DFT results

- GeOsSe [Pmn21]: a fit to the RPA's screening (on r²SCAN's bands) inverse screening radius 1.41 Å⁻¹